DFT results

compound & symmetry & method & average volume per atom [Å^3/atom] \\
\hline
TiNbMo2N4 & P-3m1 & r²SCAN & 10 \\